With DFT-r2SCAN, we obtain for orthorhombic Ca2InNi2 (Immm, orthorhombic) a near-Fermi-level density of states (DOS, window half-width ≈ 0.2 eV) of 0.696 states/eV per atom.